| Compound | System | Theory | Remark | Result |
|---|---|---|---|---|
| amorphous SiO2 with 4.1 OH per nm² | reaction O-H* + HfCpCl3 → O-Hf(C5H5)Cl2* + HCl (HfCpCl3 = trichloro(cyclopentadienyl)hafnium) at a full inhibitor layer of acetic acid (bound by AcOH + OH* → C2H3O2* + H2O; 3.4 per nm²), less one molecule per cell,, 1.45 nm² cell, gas at 10 Pa | transition-state theory on rev-vdW-DF2//r²SCAN+rVV10 | not checked against measurements; one patch of a glass that a learned potential made; the slab has a lower form; with estimated vibrations | log10 of the site-normalised net rate (s⁻¹) at 150 °C, parallel reactions not considered 0.4; log10 of the site-normalised net rate (s⁻¹) at 250 °C, parallel reactions not considered 0.1; log10 of the site-normalised net rate (s⁻¹) at 350 °C, parallel reactions not considered 0.0 |
| a-HfO2 (6.7 OH/nm²) | reaction [C4H9O3P]H* + MoO2Cl2 → [C4H9O3P]MoOCl2(OH)* at a full inhibitor layer of butylphosphonic acid (bound by BuPO3H2 + OH* → PC4H10O3* + H2O; 3.3 per nm²), less one molecule per cell,, in-plane cell area 1.19 nm², pressure of the gas 10 Pa | transition-state theory on optB88-vdW//r²SCAN+rVV10 | not checked against measurements; one patch of a glass that a learned potential made; the product can fall back, so it assumes a further step that takes 1 s; with estimated vibrations | log10 of the site-normalised net rate (s⁻¹) at 250 °C, parallel reactions not considered -5.8; log10 of the site-normalised net rate (s⁻¹) at 400 °C, parallel reactions not considered -7.6; log10 of the site-normalised net rate (s⁻¹) at 550 °C, parallel reactions not considered -8.7 |
| clean W(110) surface | reaction Hf(NMe2)4 → C8H23HfN4* + H* (by C-H scission; Hf(NMe2)4 = tetrakis(dimethylamido)hafnium) at a full inhibitor layer of CF3COOH (bound by CF3COOH → C2OF3* + O* + ½ H2; 3.4 per nm²), less one molecule per cell,, in-plane cell area 1.48 nm², pressure of the gas 10 Pa | transition-state theory on r²SCAN+rVV10 | not checked against measurements; a product has no bond to the surface, and might desorb; assumes that the H is carried off; the adsorbed precursor is ionized, so this holds only at about one per cell; with estimated vibrations | log10 of the site-normalised net rate (s⁻¹) at 150 °C, parallel reactions not considered 4.1; log10 of the site-normalised net rate (s⁻¹) at 250 °C, parallel reactions not considered 4.1; log10 of the site-normalised net rate (s⁻¹) at 350 °C, parallel reactions not considered 4.0 |
| a-Al2O3 (7.2 OH/nm²) | reaction [C2H5O]* + Mo(cht)(CO)3 → [C2H5O]Mo(cht)(CO)2* + CO (Mo(cht)(CO)3 = tricarbonyl(cycloheptatriene)molybdenum) at a full inhibitor layer of ethanol (bound by EtOH + OH* → C2H5O* + H2O; 5.4 per nm²), less one molecule per cell,, in-plane cell area 1.11 nm², pressure of the gas 10 Pa | transition-state theory on HSE06-D3(BJ)//r²SCAN+rVV10 | not checked against measurements; a spectator ligand has slipped on or left its metal; from a constrained structure, not a true saddle; one patch of a glass that a learned potential made; the slab has a lower form; with estimated vibrations | log10 of the site-normalised net rate (s⁻¹) at 150 °C, parallel reactions not considered -7.7; log10 of the site-normalised net rate (s⁻¹) at 250 °C, parallel reactions not considered -6.7; log10 of the site-normalised net rate (s⁻¹) at 350 °C, parallel reactions not considered -5.9 |
| amorphous MoO3 with 4.1 OH per nm² (a model of molybdenum's native oxide) | reaction O-H* + Ru(acac)2(CO)2 → O-Ru(acac)(CO)2* + Hacac (Ru(acac)2(CO)2 = bis(acetylacetonato)dicarbonylruthenium), 1.46 nm² cell, gas at 10 Pa | transition-state theory on r²SCAN+rVV10 | this method missed its lab check on sticking probabilities; an upper limit; from a constrained structure, not a true saddle; one patch of a glass that a learned potential made; with estimated vibrations | log10 of the site-normalised net rate (s⁻¹) at 150 °C, parallel reactions not considered 0.0; log10 of the site-normalised net rate (s⁻¹) at 250 °C, parallel reactions not considered -0.9; log10 of the site-normalised net rate (s⁻¹) at 350 °C, parallel reactions not considered -1.5; log10 of the site-normalised net rate (s⁻¹) at 450 °C, parallel reactions not considered -1.9 |
| clean Ru(0001) surface | reaction nPrCOOH → C4H7O2* + H* (by C-H scission; nPrCOOH = butanoic acid), in-plane cell area 1.01 nm², pressure of the gas 10 Pa | transition-state theory on r²SCAN+rVV10 | this method missed its lab check on sticking probabilities; assumes that the H is carried off | log10 of the site-normalised net rate (s⁻¹) at 150 °C, parallel reactions not considered 4.4; log10 of the site-normalised net rate (s⁻¹) at 250 °C, parallel reactions not considered 4.4; log10 of the site-normalised net rate (s⁻¹) at 350 °C, parallel reactions not considered 4.4; log10 of the site-normalised net rate (s⁻¹) at 450 °C, parallel reactions not considered 4.3 |
| NH2/NH-terminated amorphous Si3N4 (4.3 NH2/nm², 4.3 NH/nm²) | reaction N-H* + HfCl4 → N-HfCl3* + HCl at a full inhibitor layer of acetic acid (bound by AcOH + NH2* → C2H3O2* + NH3; 4.3 per nm²), in-plane cell area 1.16 nm², pressure of the gas 10 Pa | transition-state theory on ωB97M-V//r²SCAN+rVV10 | not checked against measurements; its edge-sharing tetrahedra may be unusually reactive; one patch of a glass that a learned potential made; the slab has a lower form; with estimated vibrations | log10 of the site-normalised net rate (s⁻¹) at 150 °C, parallel reactions not considered -13.6; log10 of the site-normalised net rate (s⁻¹) at 250 °C, parallel reactions not considered -8.5; log10 of the site-normalised net rate (s⁻¹) at 350 °C, parallel reactions not considered -5.1 |
| clean (100)-oriented TiN surface | reaction MoF6 → MoF5* + F* at a full inhibitor layer of bis(dimethylamino)dimethylsilane (bound by SiMe2(NMe2)2 → SiC4H12N* + C2H6N*; 1.1 per nm²), less one molecule per cell,, in-plane cell area 1.78 nm², pressure of the gas 10 Pa | transition-state theory on rev-vdW-DF2//r²SCAN+rVV10 | not checked against measurements; a higher saddle may lie on the way; the rate leaves out the wait in a deeper state, so may be far too fast; with estimated vibrations | log10 of the site-normalised net rate (s⁻¹) at 250 °C, parallel reactions not considered 4.2; log10 of the site-normalised net rate (s⁻¹) at 400 °C, parallel reactions not considered 4.1; log10 of the site-normalised net rate (s⁻¹) at 550 °C, parallel reactions not considered 4.1 |